optB88-vdW//rev-vdW-DF2 predicts that CHCHCHCC(ad) → CCHCHCC(ad) + H(ad) on β-Mo2N(001) (Mo/N-terminated) (remark: not checked against measurements) has a reaction energy (each species adsorbed separately) of 0.34 eV. rev-vdW-DF2 predicts that the reaction RhO(MeCp)* → Rh(MeCp)* + O* on Rh(111) (remark: this method puts whole depositions too far uphill) has a reaction energy (each species adsorbed separately) of -0.26 eV. RPBE//rev-vdW-DF2 predicts that decomposition of surface-bound BH2OC(CH3)(CHC(CH3)(O)) to adsorbed acetylacetonate and adsorbed BH2 on iridium (111) (acac: acetylacetonate) (remark: not checked against measurements) has a reaction energy (each species adsorbed separately) of 0.34 eV. rev-vdW-DF2//r2SCAN+rVV10 predicts that the etch step *MoCl4 + *Cl → MoCl5(g) (the Mo is an adatom, and takes Cl from the terrace) on Mo(110) bearing 3.6 terrace Cl per nm² (A = 1.12 nm² per surface cell) (remark: not checked against measurements; a structure isn't fully relaxed; its electronic state is in doubt) has a reaction energy (to the adsorbed product in its lowest form found) of 1.06 eV. RPBE//rev-vdW-DF2 predicts that Al(N(CH3)2)3F* → Al(N(CH3)2)3* + F* on the Al/Ir-terminated IrAl(110) surface (remark: this method puts whole depositions too far uphill) has a reaction energy (each species adsorbed separately) of -0.09 eV. optB88-vdW//rev-vdW-DF2 predicts that the reaction RuF* → Ru* + F* on Ru(0001) precovered with 15.7 Si per nm² (1.02 nm² cell) (remark: this method puts whole depositions too far uphill; the layer is metastable) has a reaction energy (each species adsorbed separately) of -0.07 eV. r2SCAN+rVV10 gives the reaction O-H* + Ru(EtCp)(dmpd) → O-Ru(EtCp)* + Hdmpd (Ru(EtCp)(dmpd) = (2,4-dimethylpentadienyl)(ethylcyclopentadienyl)ruthenium) at a full inhibitor layer of bis(dimethylamino)dimethylsilane (bound by SiMe2(NMe2)2 + H* → SiC4H12N* + C2H7N; 2.1 per nm²), less one molecule per cell, on OH-terminated amorphous SiO2 (4.1 OH nm⁻²) (slab cell with a surface area of 1.45 nm²) (remark: not checked against measurements; one patch of a glass that a learned potential made; the reference layer relaxed to a lower form; the slab has a lower form) a reaction energy (from the separated reactants to the adsorbed products) of 0.08 eV and a reaction energy (from the separated reactants to the separated products) of 1.19 eV. optB88-vdW//r2SCAN+rVV10 gives the reaction O-H* + MoO2Cl2 → O-MoO2Cl* + HCl on OH-covered m-HfO2(-111) (terminal hydroxyls: 2.3 nm⁻², bridging hydroxyls: 2.3 nm⁻²) (slab cell with a surface area of 1.31 nm²) (remark: not checked against measurements) a reaction energy (from the separated reactants to the adsorbed products) of -2.06 eV, a reaction energy (from the separated reactants to the separated products) of -1.57 eV and a desorption energy of the gaseous product of 0.49 eV. r2SCAN+rVV10//rev-vdW-DF2 gives HF* dissociation to F* and H* on the Al-terminated Al3Ti(110) surface (remark: not checked against measurements) a reaction energy (each species adsorbed separately) of -1.49 eV. rev-vdW-DF2//r2SCAN+rVV10 gives the reaction C5H7O2* + H* → Hacac at a full inhibitor layer of acetylacetone (enol) (bound by Hacac + OH* → C5H7O2* + H2O; 3.0 per nm²) on monoclinic ZrO2(-111), hydroxylated (4.5 bridging OH per nm²) (slab cell with a surface area of 1.33 nm²) (remark: r2SCAN+rVV10 missed its lab check on layers' densities and losses) a reaction energy (to the separated products) of 1.96 eV. rev-vdW-DF2 gives the dissociation of adsorbed TiCl into adsorbed Ti and adsorbed Cl on the Si-terminated (111) surface of C54 TiSi2 (remark: this method puts whole depositions too far uphill) a reaction energy (each species adsorbed separately) of 1.13 eV. HSE06-D3(BJ)//r2SCAN+rVV10 gives the reaction SnH3* + H* → SnH2* + H2(g) (elimination from an adsorbed fragment; the group's H leaves with the other site's H) at neighbouring atoms of two dimers in one row (Ge-SnH3 and Ge-H) on otherwise H-passivated Si(001)-2×1 surface (lateral cell area of 2.36 nm²) (remark: not checked against measurements; the path's product lies well above the lowest) a reaction energy (to the separated products) of 1.79 eV.